[SevenNet-l3i5 (machine-learned potential)] TaWMoP3 (space group P-6m2), P-6m2 order with 14% unlike pairs: B0 = 238 GPa
[DFT-PBEsol] white tin (tin): density of electronic states g(E) within roughly 0.2 eV on either side of the Fermi level = 0.467 states/eV per atom, Fermi velocity averaged over the Fermi surface = 12.93 10⁵ m/s